Mg2Pb3Se3S2 (space group Imm2), -1.5% uniaxial strain along [100] / HSE06 hybrid DFT / atomic volume: 25 A^3/atom
MgPd4O8 (space group R-3m), +2.4% shear strain between [11-20] and [1-100] / HSE06 hybrid DFT (remark: doubtful) / calculated min. direct gap: 1.352 eV
Ca2HfO6Ti (space group P4/mcc, No. 124) / GW (G0W0 from r2SCAN) / calculated band-gap energy: 4.8 eV
Br3In, sheet / DFT (PBEsol) (remark: doubtful) / hole eff. mass (directional harmonic avg.): 0.932 m₀